Within r2SCAN+rVV10, Hg3CdTe4 (P-43m) is found to have a net magnetic moment μ of 0.00 Bohr magnetons per atom.